{"formula": "β-Si3N4(0001) with 6.0 NH2 and 6.0 NH per nm²", "case": "reaction N-SiCl3* + N2H4 → N-SiCl2(NHNH2)* + HCl (co-reactant's ligand exchange; following N-H* + SiCl4 → N-SiCl3* + HCl; the grafted Si is bonded to one NH of the surface), 1.50 nm² cell", "xc": "transition-state theory on ωB97M-V//r²SCAN+rVV10", "remark": "r2SCAN+rVV10 missed its lab check on barriers; the products lie above the transition state", "log10 of the rate constant in s⁻¹ from the adsorbed state at 300 °C": 7.5, "log10 of the rate constant in s⁻¹ from the adsorbed state at 400 °C": 8.4}
{"formula": "AlCl3 adsorbed on bare monoclinic ZrO2(-111)", "case": "coverage 0.75 per nm², reacted: split into AlCl2 (on O and Zr) and Cl (on Zr), 1 Al-Cl bond opened", "xc": "HSE06-D3//r²SCAN+rVV10", "remark": "not checked against measurements; counts from the monomer, though the vapour can be largely dimers; other products may be lower", "reactive adsorption energy from the gas (negative if exothermic) [eV]": -3.79}
{"formula": "tetragonal NbAs", "sg": "I41md", "case": "unsupported 0.59-nm-thick nanosheet with (001) faces, made, asymmetric slab of 4 atomic layers, ordered F adlayer (8.3 atoms/nm²) on the Nb-terminated top surface", "xc": "r2SCAN", "remark": "this method missed its lab check on elements' work functions; magnetic here, unlike the bulk, perhaps spuriously", "work function Φ averaged over both faces [eV]": 5.51}
{"formula": "a free-standing (011) film of 8 cation layers cut from polar orthorhombic (Pca21) HfO2", "case": "polar axis c, with 3 × (O added as a peroxide) on each face per 37 Å² cell", "xc": "r²SCAN+rVV10", "remark": "the same calculation in HSE06 missed its lab check; the k-mesh can miss a band edge", "bulk-referenced ionization potential of the positively polarized surface [eV]": 7.85, "ionization energy from the bulk VBM at the negative polar surface [eV]": 9.09}
{"formula": "amorphous In-Ga-Zn oxide (In:Ga:Zn = 1:2:1)", "case": "Ga atom (bonded to 4 O; 3.34 Å from the defect) at an O vacancy (charge +2; the missing O was bonded to 1 In and 2 Ga; nearest metals In at 1.8 Å, Ga at 2.1 Å, Ga at 2.9 Å, Zn at 3.2 Å and Ga at 3.3 Å)", "xc": "r2SCAN", "remark": "such values missed their lab check; a learned potential made the glass", "⁷¹Ga NMR quadrupolar coupling parameter C_Q [MHz]": 26.9, "EFG asymmetry parameter η": 0.30}
{"formula": "Ru(0001) slab with an ordered (2×2) overlayer of O adatoms in threefold hcp positions (¼ monolayer)", "case": "C atom (bonded to 3 H, and to Ru of the surface) of intact adsorbed AlMe3, surface coverage 0.99 nm⁻²", "xc": "RPBE ΔSCF on r²SCAN+rVV10 geometries", "remark": "not checked against measurements; partly dissociated, with a bond stretched by over 18%; at best metastable, as a reacted form is lower", "C 1s core-level shift with respect to C bound to 3 H and Al in gaseous TMA, after addition of the adsorbate-free surface work function [eV]": -0.64}
{"formula": "the reaction RhCl3* + SiH3* → RhCl2* + SiH3Cl* on Si-terminated MnP-type RhSi(011) (axes b < a < c)", "xc": "harmonic transition-state theory on rev-vdW-DF2", "remark": "this method missed its lab check on barriers; further bonds break past the saddle", "200 °C forward rate constant per site at unit coverages, log10(k/s⁻¹)": 10.7, "300 °C forward rate constant per site at unit coverages, log10(k/s⁻¹)": 11.3, "400 °C forward rate constant per site at unit coverages, log10(k/s⁻¹)": 11.7, "log10 of the reverse rate constant in s⁻¹ at 300 °C, per site at unit coverages": 13.1}
{"formula": "cubic Al3Sc", "sg": "Pm-3m", "case": "unsupported 1.18-nm-thick nanosheet with (111) faces, made, thickness: 5 atomic layers, adsorbate: Cl (ordered, top side only), coverage: 3.5 atoms/nm²", "xc": "r2SCAN", "adsorption height of Cl relative to the highest film atom [Å]": 1.90, "shortest Cl(ads)–Al interatomic distance [Å]": 2.35, "shortest Cl(ads)–Sc interatomic distance [Å]": 2.55}